Si–O bond cleavage in Si(OH)3-OSi(CH3)3 (silylated oxide or low-k film cluster model) by OH⁻ in aqueous solution (plus 3 explicit H2O, etchant conc. 1 M, proceeding associatively) was studied in LC-ωPBE-D3(BJ)/SMD//B3LYP-D4 (remark: this method missed its lab check; the change with temperature is unreliable), where its lg(k/s⁻¹) per bond from Eyring theory at 80 °C and c(etchant) = 1 mol/L equals 3.5.
Within r²SCAN on r²SCAN+rVV10 geometries, the reaction Ta-O + HBr → Ta-Br + H-O of one molecule with one Ta-O bond in a-Ta2O5 (one bond chosen for a low-lying TS, d(Ta–O) = 2.01 Å, ∠Ta–O–Ta = 100° and 141° from this bond, 5 O on the attacked Ta, 3 Ta on the leaving O) (remark: not checked against measurements; a learned potential made the glass; the search is unsure in glasses with a metal) is found to have a reactant complex energy with respect to the isolated molecule and the empty glass of 0.76 eV.
The reaction O-AlEt2* + H → O-AlEt* + C2H6 (ligand's removal by a hydrogen atom; following O-H* + AlEt3 → O-AlEt2* + C2H6; the grafted Al is bonded to one O and one OH of the surface) on α-cristobalite SiO2(101) with 4.9 single silanols per nm² (1.63 nm² cell) was studied in rev-vdW-DF2//r²SCAN+rVV10 (remark: not checked against measurements), where its pre-reaction adsorption energy (negative = energetically favorable) equals -0.07 eV, its E_rxn (non-interacting reactants to non-interacting products) equals -1.16 eV, its pre-desorption reaction energy E_rxn (vs. separated reactants) equals -1.42 eV and its ΔE_des (gaseous product) equals 0.26 eV.
An O atom (bonded to 1 Ga and 3 Zn; 2.94 Å from the defect) at an O vacancy with one H 2.9 Å away (charge -1; as H on metal; the missing O was bonded to 1 Ga and 2 Zn; the metals nearest to the vacant site are Ga at 1.5 Å, Zn at 1.7 Å, Zn at 1.8 Å, Zn at 2.7 Å and Ga at 3.3 Å) in amorphous oxide with a metal composition of In:Ga:Zn = 1:3:6 was studied in DFT-r2SCAN (remark: such values missed their lab check; a learned potential made the glass; metals trap two of the electrons, and in HSE06 such forms are almost never as stable as charge +1), where its C_Q(¹⁷O) equals -2.33 MHz and its η (EFG) equals 0.83.
The (110) facet of RhSi in P213 (B20 structure, 16.6 Å slab, relaxed in the 1×1 cell, cut between atomic planes 0.44 Å apart, with Si outermost on both sides) was studied in DFT-r2SCAN, where its electron work function equals 5.06 eV.
A C atom (in C6H18N3Ti; bonded to 3 H and C; one of 2 alike) of the adsorbed product of the step N-Ti(NEtMe)3* + NH3 → N-Ti(NH2)(NEtMe)2* + HNEtMe (earlier: Ti(NEtMe)4 binds at N-H and loses NEtMe as HNEtMe) on TiN(111), with a full layer of NH in the places of the next N (coverage 1.08 per nm²) was studied in r²SCAN on r²SCAN+rVV10 geometries (remark: an idealized termination; the product may have lower forms), where its Bader atomic charge q(C) in the electronic ground state equals 0.02 e and its full span of initial-state C 1s XPS shifts within the set of like atoms (highest − lowest) equals 0.12 eV.
CH3OH* → CH3* + OH* on N(CH3)2-precovered Mo(321) (3.6 N(CH3)2/nm²) (1.11 nm² surface supercell) was studied in rev-vdW-DF2 (remark: this method missed its lab check on clean surfaces' barriers), where its activation energy from the adsorbed reactant equals 0.72 eV, its activation energy of the reverse reaction from the separately adsorbed products equals 2.90 eV, its apparent activation barrier, referenced to the gas-phase reactant equals 0.36 eV and its TS energy shift, covered minus clean surface, gas-referenced equals 0.61 eV.
Ta-site In (In_Ta) in TaN in P-62m (most stable of the symmetry-inequivalent sites) was studied in PBEsol on r²SCAN geometries (remark: not checked against measurements; may not be converged with the cell's size), where its defect formation energy of dissolved In, chemical potentials fixed by bulk In and bulk Ta equals 3.95 eV.
Within DFT-r2SCAN, a Ga atom (bonded to 5 O; 3.34 Å from the defect) at an O vacancy holding one H (charge -1; as H on metal; the missing O was bonded to 1 In and 3 Ga; nearest metals Ga at 1.7 Å, Ga at 1.9 Å, Ga at 2.2 Å, In at 2.5 Å and Ga at 3.4 Å) in amorphous In-Ga oxide (In:Ga = 1:2) (remark: not checked against measurements; a learned potential made the glass; it may ionize in a larger cell; metals trap two of the electrons, and in HSE06 such forms are almost never as stable as charge +1; without the cell's charged background, about 0.2 eV higher per unit of positive charge; with the core hole its sign may differ) is found to have a Ga 1s XPS binding energy shift (initial-state approximation) referenced to the mean of all Ga sites in the defect-free film of -0.48 eV and an initial-state ΔBE(Ga 1s) vs. the same atom without the defect of 0.13 eV.
Bi on Y's site in YAG (Y3Al5O12) in Ia-3d was studied in DD-RSH-CAM (remark: a charge may not be stable), where its ZPL energy for electron capture by the +1 charge state equals 5.60 eV, its Franck–Condon shift for electron capture at charge +1 equals 1.09 eV, its ⟨ħω⟩ (e⁻ capture, initial q = +1) equals 77 meV, its S (Huang–Rhys, lower bound) for e⁻ capture at q = +1 equals 14.1, its classical electron capture barrier for charge state +1 equals 4.69 eV and its luminescence peak if a centre of charge +1 captures an electron radiatively equals 4.51 eV.
the reaction NiCp(NO)* → Ni(cyclo[CCHCHCHCH])(NO)* + H* on Ni/Si-terminated NiSi(111) precovered with 2.6 N(CH3)2 per nm² (1.16 nm² cell) was studied in r²SCAN+rVV10//rev-vdW-DF2 (remark: the same calculation in rev-vdW-DF2 missed its lab check on clean surfaces' barriers; the layer rearranges into a higher form than its reference, and a lower one may exist; an adsorbed state may be short-lived; a lower path may have been missed), where its activation energy from the adsorbed reactant equals 1.63 eV.
An O atom (bonded to 2 In, 1 Ga and 1 Zn; 3.71 Å from the defect) at interstitial H (charge +1; as a hydroxyl; nearest metals Ga at 2.5 Å, Ga at 2.6 Å, Ga at 2.6 Å, Zn at 2.7 Å and In at 2.8 Å) in amorphous oxide with a metal composition of In:Ga:Zn = 2:3:1 was studied in DFT-r2SCAN (remark: such values missed their lab check; a learned potential made the glass), where its C_Q(¹⁷O) equals 4.21 MHz and its η (EFG) equals 0.73.